Within r²SCAN+rVV10, Be2(AsO4)(OH)·2H2O in P21/c is found to have a volume of 9.5 Å³/atom.
Within r²SCAN+rVV10, Fr2AgCl4 in #123 is found to have a sizes of spin moments (with spin-orbit coupling, Ag) of 0.37 μB.
Within r2SCAN meta-GGA, Mg3In2Sn2 in C2/m is found to have a nearest neighbours (Mg–Sn) of 2.95 Å and a nearest neighbours (Mg–In) of 2.98 Å.
Ga2SeS2 in #9 was studied in r2SCAN meta-GGA, where its electron mass (at 2° from the normal to the ab plane) equals 0.20 m_e, its electron mass (at 2° from a) equals 0.30 m_e and its electron mass (along b) equals 0.34 m_e.
Within r2SCAN meta-GGA, Gd3Ru in #62 is found to have a magnetic moment of 5.67 μB/atom.
Sr3Fe2HfO9 in #164 was studied in HSE06 hybrid DFT, where its calculated gap of one spin equals 2.55 eV.
Within r2SCAN meta-GGA, DyAgSn in #186 is found to have a states at Fermi level with spin-orbit coupling of 0.12 per eV per atom.
LaPt2Sb2 in #129 was studied in r2SCAN meta-GGA, where its interband ε2 (0.5 eV) equals 57, its interband ε2 (0.75 eV) equals 47, its interband ε2 (1 eV) equals 27, its interband ε2 (1.25 eV) equals 18, its interband ε2 (1.5 eV) equals 17 and its interband ε2 (2 eV) equals 18.